{"compound": "Ru(0001), with a quarter layer of O in hcp hollows (2×2)", "system": "surface Ru atom (bonded to O and 9 Ru, and to O and Ru of the adsorbate; 1.0 Å below the adsorbate-free surface's top heavy atom; one of 2 alike) beside reacted RuO4 (split into O2Ru (on Ru) and 2 × O (on Ru)), coverage 0.99 per nm²", "method": "RPBE ΔSCF on r²SCAN+rVV10 geometries", "remark": "its lab check passed, but had no case like this; other products may be lower", "Ru 3d5/2 binding energy (referenced to the Fermi level, calibrated to one measured line) [eV]": 280.43, "Ru 3d5/2 relative binding energy (substrate line set to zero) [eV]": 0.44}
{"compound": "bare RuAl(110)", "system": "surface Ru atom (bonded to 6 Al and 4 Ru, and to O and Mo of the adsorbate; level with the adsorbate-free surface's top heavy atom) beside intact adsorbed MoO2Cl2, coverage 1.00 per nm²", "method": "r²SCAN ΔSCF on r²SCAN+rVV10 geometries", "remark": "its lab check passed, but had no case like this; partly dissociated, with a bond stretched by over 18%; its calibration, in a metal, may not carry over; at best metastable, as a reacted form is lower", "Ru 3d5/2 binding energy (referenced to the Fermi level, calibrated to one measured line) [eV]": 279.22}
{"compound": "Si(100)-(2×1), with one H on each dimer atom", "system": "Ru atom (in O3Ru; bonded to 3 O, and to 2 Si of the surface) of reacted RuO4 (split into O2Ru (on Si) and 2 × O (on Si)), coverage 0.85 per nm²", "method": "HSE06 ΔSCF on r²SCAN+rVV10 geometries", "remark": "its lab check passed, but had no case like this; its calibration, in a metal, may not carry over; other products may be lower; less sure, as electrons probably drifted into a level that the hole pulls down; less sure for a transition metal in a compound", "BE(Ru 3d5/2) relative to E_vac of the surface prior to adsorption (single-line experimental calibration) [eV]": 284.40}
{"compound": "pristine β-Si3N4(0001)", "system": "Ru atom (bonded to H and 9 C, and to Si of the surface) of intact adsorbed RuCp2, surface coverage 0.67 nm⁻²", "method": "r²SCAN ΔSCF on r²SCAN+rVV10 geometries", "remark": "its lab check passed, but had no case like this; the surface is metastable, as it has a lower form; partly dissociated, with a bond stretched by over 18%; its calibration, in a metal, may not carry over; less sure, as electrons probably drifted into a level that the hole pulls down; less sure for a transition metal in a compound", "BE(Ru 3d5/2) relative to E_vac of the surface prior to adsorption (single-line experimental calibration) [eV]": 287.44}